Calculated properties

## francium tungsten fluoride (Fr3WF8) (I-42m, #121)
r2SCAN+U results
VB effective density of states at room temperature: 1.1e+21 per cm³
energy offset ΔE to the next same-spin valence band: 2.32 eV
E_VBM − E_VBM(opposite spin): 2.40 eV

## CeSe2I2 (C2/m, #12)
r2SCAN+rVV10 results
VB effective density of states at room temperature: 4.9e+20 per cm³
splitting of the top two valence bands: 0.15 eV

## Fr2AgCmCl6 (Fm-3m, #225)
r2SCAN+rVV10 results
VB effective density of states at room temperature: 2.5e+20 per cm³
energy offset ΔE to the next same-spin valence band: 0.00 eV
E_VBM − E_VBM(opposite spin): 0.25 eV

## KGdS2O8 (P-1, #2)
r²SCAN results
VB effective density of states at room temperature: 7.1e+20 per cm³
energy offset ΔE to the next same-spin valence band: 0.02 eV
E_VBM − E_VBM(opposite spin): 0.00 eV

## C30H24MnN4O8 (P-1, #2)
r2SCAN+rVV10 results
VB effective density of states at room temperature: 6.7e+20 per cm³
energy offset ΔE to the next same-spin valence band: 0.28 eV
E_VBM − E_VBM(opposite spin): 1.74 eV

## manganese vanadium oxide (Mn2VO6) (P4_2/mnm, #136)
r2SCAN+U results
VB effective density of states at room temperature: 8.2e+20 per cm³
energy offset ΔE to the next same-spin valence band: 0.00 eV
E_VBM − E_VBM(opposite spin): 0.58 eV

## thallium neptunium bromide (TlNpBr6) (R-3, #148)
r2SCAN+rVV10 results
VB effective density of states at room temperature: 2.6e+19 per cm³
energy offset ΔE to the next same-spin valence band: 0.56 eV
E_VBM − E_VBM(opposite spin): 0.38 eV

## calcium iron fluoride (CaFeF4) (C2/c, #15)
r2SCAN+U results
VB effective density of states at room temperature: 2.2e+21 per cm³
energy offset ΔE to the next same-spin valence band: 0.00 eV
E_VBM − E_VBM(opposite spin): 1.83 eV